Calculated properties

[DFT-PBEsol] CuScSrSSe₂ (Cmcm), (110)-oriented surface, 3.7 Å slab: ionization potential = 4.8 eV
[HSEsol] TlFrCl₃, (110) thin film, thickness ≈ 8 Å: ionization potential = 7.0 eV